{"formula": "lanthanum magnesium nickel oxide La2MgNiO6", "sg": "C2/m, monoclinic", "xc": "r²SCAN+U+rVV10", "formation energy [eV atom⁻¹]": -2.84}
{"formula": "SSb2Se2", "sg": "R-3m, rhombohedral", "case": "no spin", "xc": "HSE06+D3", "formation energy [eV atom⁻¹]": -0.26}